## reaction TaH3(NH3)Cp2* → TaH3Cp2* + NH3* on N-terminated ε-TaN(10-11)
rev-vdW-DF2 results
Ta-N bond length in the transition state (breaking bond): 2.86 Å
rigid-slab imaginary frequency at the first-order saddle point, given as a positive number: 177 cm^-1
transition-state net Bader charge of the adsorbate: -0.76 e
ZPE correction to Ea,fwd: -0.06 eV